DFT results

[optB88-vdW on rev-vdW-DF2 geometries] bare anatase TiO2(101), ordered monolayer of the carboxylic acid C19H38O2 (R-COOH → RCOO* + H*, R = octadecyl, H* on a surface anion), 3.45 molecules per nm², 2 per cell (remark: this kind of calculation missed its lab check; such changes were mostly too negative): work function shift ΔΦ on coating (vacuum-level step, excluding band bending) = -1.14 eV
[PBEsol ΔSCF on r²SCAN+rVV10 geometries] amorphous Al2O3 with 7.2 F per nm², C atom (bonded to 3 H and In; one of 2 alike) of intact adsorbed InMe3, coverage 0.90 per nm² (remark: not checked against measurements; one small patch, and a learned potential made the glass; the surface is metastable, as it has a lower form; at best metastable, as a reacted form is lower; a bond of the surface opens): shift in carbon 1s binding energy from that of carbon bonded to 3 H and In in trimethylindium vapour = 1.23 eV